At the r2SCAN level, cubic HgNa (Pm-3m) shows a width of the clear window above the lowest plasmon of 0.15 eV, a width of the hyperbolic range of photon energy of 0.00 eV, a chroma C* of 48, a lightness L* of 97, a redness a* of -17 and a yellowness b* of 45.
At the r2SCAN level, Zr4RuOsSi4 (Cm) shows a density of 7.51 g/cm³, an energy above competing phases of 21 meV/atom, a cohesive energy of 6.51 eV/atom and a states at Fermi level of 0.37 per eV per atom.
According to r2SCAN, hexagonal AcBiPd (P63mc) has a magnetic moment of 0.0 μB per atom.
At the PBEsol level, orthorhombic Br2CsGaS (Pna21) shows a volume of 34 Å³ per atom.
At the r2SCAN level, hexagonal AuGeLu (P63mc) shows a width of the hyperbolic range of photon energy of 0.00 eV, a chroma C* of 5, a lightness L* of 79, a redness a* of -1, a yellowness b* of -5 and a share of sunlight that a flat surface absorbs of 49 %.
At the the Bethe-Salpeter equation (on r2SCAN's bands) level, Cs2HfSeS2 (Cmcm) shows a binding energy of the lowest singlet exciton by the Bethe-Salpeter equation of 0.594 eV, a height of the first bright exciton above the lowest singlet of 0.000 meV, a total oscillator strength of the first bright exciton of 0.54 per nm³, a best-polarised oscillator strength of the first bright exciton of 1.6 per nm³ and a height of the lowest singlet exciton above the lowest triplet of 66.7 meV.
At the r2SCAN level, tetragonal InLaMo2O8 (P4/nnc) shows a magnetic moment of 0.0 μB per atom.
According to r2SCAN, tetragonal Ir2Nb2SbSn (P-4m2) has a formation energy of -0.6 eV per atom.